N on O's site in amorphous InGaZnO4 (cooled at 270 K/ps) by r2SCAN meta-GGA (remark: a learned potential made the glass; not checked against measurements, and a related check on crystals missed; the sites that gave a value needn't be typical) → width (standard deviation) of the distribution over sites of V_O filling energies (from half a molecule of N2, charge going from 0 to -1, EF = E_CBM) 0.53 eV, width (standard deviation) of the distribution over sites of V_O filling energies (from half a molecule of N2, charge going from +2 to -1, EF = E_CBM) 0.86 eV
amorphous SiO2 with 4.1 OH per nm², reaction O-H* + RuCpEt(CO)2 → O-Ru(C5H5)(CO)2* + C2H6 (RuCpEt(CO)2 = dicarbonyl(cyclopentadienyl)(ethyl)ruthenium) at a full inhibitor layer of (dimethylamino)trimethylsilane (bound by SiMe3(NMe2) + H* → SiC3H9* + C2H7N; 2.8 per nm²), 1.45 nm² cell, gas at 10 Pa by transition-state theory on HSE06-D3(BJ)//r2SCAN+rVV10 (remark: not checked against measurements; from a constrained structure, not a true saddle; one patch of a glass that a learned potential made; the final products' energy is unknown; the slab has a lower form; with estimated vibrations) → common logarithm of the net per-site reaction rate in s⁻¹ at 150 °C, competition from other reactions ignored -41.7, common logarithm of the net per-site reaction rate in s⁻¹ at 250 °C, competition from other reactions ignored -34.0, common logarithm of the net per-site reaction rate in s⁻¹ at 350 °C, competition from other reactions ignored -28.7
ferroelectric orthorhombic HfO2, point defect Pd_i by DD-RSH-CAM (remark: a lower state may be missing; less sure for a partly filled d or f shell; a charge may not be stable; this method missed its lab check) → (2−/3−) thermodynamic transition level above the valence band edge 6.30 eV, (2−/3−) thermodynamic transition level below the conduction band edge 0.81 eV, (3−/4−) thermodynamic transition level above the valence band edge 6.31 eV, (3−/4−) thermodynamic transition level below the conduction band edge 0.79 eV
the reaction CHNH* → HCN* + H* on N/Ti-terminated TiN(100) by harmonic transition-state theory on optB88-vdW//rev-vdW-DF2 (remark: the same calculation in rev-vdW-DF2 missed its lab check on barriers) → 200 °C forward rate constant, log10(k/s⁻¹) -2.2, 300 °C forward rate constant, log10(k/s⁻¹) 0.6, 400 °C forward rate constant, log10(k/s⁻¹) 2.5, log10 of the reverse rate constant in s⁻¹ at 300 °C, per site at unit coverages 6.5
amorphous ternary oxide containing indium and zinc in a mole ratio of 1 to 1, O atom (bonded to 4 In at 2.12 to 2.57 Å), defect-free, melt-quenched sample 2 by HSE06 on r2SCAN geometries (remark: such values missed their lab check; a learned potential made the glass) → electric quadrupole coupling constant C_Q of the O-17 nucleus 2.91 MHz
gas-phase dissociative electron attachment e⁻ + ZnEt2(PMe3) → ZnEt(PMe3)⁻ (as loosely held pieces) + C2H5 by r2SCAN-D4//ωB97X-D3(BJ) (remark: not checked against measurements) → Eth (thermochemical, 0 K) 2.00 eV
monolayer Ga2S3 in the α-In2Se3 structure, under +4% biaxial strain, relaxed from a polar initial structure, fourfold-coordinated metal at the bottom and sixfold-coordinated metal on top by r2SCAN+rVV10 (remark: not checked against measurements) → minimum bond length d(Ga–S) for Ga in 4-fold coordination 2.20 Å, maximum Ga–S bond length for Ga with coordination number 4 2.37 Å, minimum bond length d(Ga–S) for Ga in 6-fold coordination 2.41 Å, maximum Ga–S bond length for Ga with coordination number 6 2.64 Å
Cu substituting for one Mo atom 4.0 Å beneath the stepped Mo(321) surface by rev-vdW-DF2 (remark: this method missed its lab check on pure metals) → energy to replace one molybdenum atom with copper using the elemental solids as reservoirs 1.07 eV
zinc-blende GaAs (F-43m), point defect Ag_Ga, charge state -2, free-carrier scattering neglected, defect concentration 1 × 10²⁰ cm⁻³ by PBEsol (partly with r2SCAN force constants) + T-matrix and Boltzmann transport (remark: the same calculation in r2SCAN missed its lab check on dopants that give free carriers; the defect's scattering is probably a little low) → mean phonon scattering rate at 0.5 THz due solely to defect-induced IFC changes 0.038 ns⁻¹, mean phonon scattering rate at 1 THz due solely to defect-induced IFC changes 1.0 ns⁻¹, mean phonon scattering rate at 1.5 THz due solely to defect-induced IFC changes 52 ns⁻¹, mean phonon scattering rate at 2 THz due solely to defect-induced IFC changes 60 ns⁻¹, mean phonon scattering rate at 3 THz due solely to defect-induced IFC changes 53 ns⁻¹, mean phonon scattering rate at 4 THz due solely to defect-induced IFC changes 2.8 ns⁻¹
gaseous MgCl(NCO), name: chloro(isocyanato)magnesium by ωB97X-D3(BJ) → zero-point vibrational energy (ZPVE) 0.404 eV, min. harmonic vib. freq. 46 cm^-1, highest harmonic frequency 2352 cm^-1
amorphous oxide with a metal composition of In:Ga:Zn = 5:1:3, In atom (bonded to 6 O at 2.12 to 2.38 Å), defect-free, melt-quenched sample 1 by LAK on r2SCAN geometries (remark: such values missed their lab check, which had only other elements; a learned potential made the glass; the sign means little, as η is near 1) → ¹¹⁵In NQCC (C_Q) 148 MHz
gaseous Nb(CH3O)5, p = 10 Pa, p(N2) = 100 Pa by unimolecular rate theory on ωB97M-V//PBE0-D3(BJ) (remark: this method missed its lab check on main-group rates; faster routes may be missing) → log10(total rate constant/s⁻¹) for single-step unimolecular thermal decomposition at 100 °C -15.4, log10(total rate constant/s⁻¹) for single-step unimolecular thermal decomposition at 200 °C -7.9, log10(total rate constant/s⁻¹) for single-step unimolecular thermal decomposition at 300 °C -4.1, log10(total rate constant/s⁻¹) for single-step unimolecular thermal decomposition at 400 °C -1.6, temperature at which the total single-step unimolecular decomposition rate constant reaches 0.01 s⁻¹ 380 °C